First-principles data

Task: estimate the DFT-LDA result for the (001) face of RbF [#225] (5.5-Å-thick slab).
Answer: E_vac − E_CBM 0.97 eV

Q: What does DFT (PBEsol) give for the (100) face of Pb₂SSe [#129] (4.3-Å-thick slab)?
A: The E_vac − E_CBM is 3.27 eV.

Task: estimate the MS2 result for the (10-10) face of FeMg₂SrH₈ [#164] (11.7-Å-thick slab) (remark: doubtful).
Answer: E_vac − E_CBM 1.84 eV

Task: estimate the revPBE+D3(BJ) result for the (110) surface of Na2Te [Fm-3m] (7.8 Å film).
Answer: E_vac − E_CBM 2.48 eV

Q: What does r2SCAN meta-GGA give for a thin film exposing the (11-20) face of ZnCdO₂ (roughly 8 angstroms thick, using the ordered phase's crystallographic axes)?
A: The E_vac − E_CBM is 4.82 eV.

Q: What does DFT (PBE) give for the (001) surface of clinopyroxene MgGeO3 [C2/c] (10.2 Å film)?
A: The E_vac − E_CBM is 3.82 eV.

Task: estimate the DFT (PBE) result for the (100) face of Si₂CGe [#31] (8.4-Å-thick slab).
Answer: E_vac − E_CBM 4.54 eV

Task: estimate the r2SCAN+SOC result for the (010) face of Al₂Ga₂N₃As [#8] (8.4-Å-thick slab).
Answer: E_vac − E_CBM 3.76 eV

Task: estimate the RPBE result for the (11-20) face of Si₃Ge₂Sn [#156] (8.1 Å film with H-terminated surfaces).
Answer: E_vac − E_CBM 3.21 eV

Q: What does DFT (PBE) give for a 2D form of WSSe (remark: doubtful)?
A: The E_vac − E_CBM is 4.06 eV.

Task: estimate the SCAN result for a 2D form of I-WCu₂S₄ (layer count 3).
Answer: E_vac − E_CBM 4.28 eV

Q: What does r2SCAN meta-GGA give for the (11-20) surface of Al4P3As [R3m] (9.8 Å film)?
A: The E_vac − E_CBM is 4.66 eV.

Q: What does DFT (PBE) give for the (11-20) face of TiRbCsF₆ [#156] (12.1-Å-thick slab)?
A: The E_vac − E_CBM is 3.20 eV.

Q: What does BLYP give for the (010) face of Al₂GaN₃ [#44] (14.1-Å-thick slab)?
A: The E_vac − E_CBM is 3.04 eV.

Q: What does DFT (PBEsol) give for the (110) face of TaLaN₂O [#69] (11.2-Å-thick slab)?
A: The E_vac − E_CBM is 3.62 eV.

Task: estimate the DFT-LDA result for the (10-10) face of Mo₂FeRbO₈ [#164] (9.7-Å-thick slab).
Answer: E_vac − E_CBM 4.75 eV

Q: What does SCAN give for the (111) face of Si (18.8 Å film with H-terminated surfaces)?
A: The E_vac − E_CBM is 3.83 eV.

Q: What does r2SCAN meta-GGA give for the (100) face of CdBaSbF [#129] (4.6-Å-thick slab)?
A: The E_vac − E_CBM is 2.69 eV.

Task: estimate the TPSS result for the (110) face of zinc-blende ZnO (11.3-Å-thick slab).
Answer: E_vac − E_CBM 4.68 eV
As measured, ZnO (hexagonal, P63mc) has an electron affinity of 4.57 eV.

Q: What does RPBE+D3 give for the (110) face of β-cristobalite SiO₂ [#122] (5.3-Å-thick slab)?
A: The E_vac − E_CBM is 2.60 eV.
Experiment gives SiO2 (phase not stated) an electron affinity of 0.9 eV.

Task: estimate the rVV10 result for the (100) face of SnSi₃ [#31] (4.0 Å film with H-terminated surfaces).
Answer: E_vac − E_CBM 3.13 eV

Task: estimate the r2SCAN+D4 result for a sheet of rhombohedral Bi2Se3 [R-3m] (1 layer).
Answer: E_vac − E_CBM 4.92 eV

Q: What does DFT (PBE) give for the (11-20) face of InCuO₂ [#156] (5.2-Å-thick slab)?
A: The E_vac − E_CBM is 4.64 eV.

Q: What does r2SCAN meta-GGA give for the (100) face of SnSiGe₂ [#31] (10.3 Å film with H-terminated surfaces)?
A: The E_vac − E_CBM is 3.43 eV.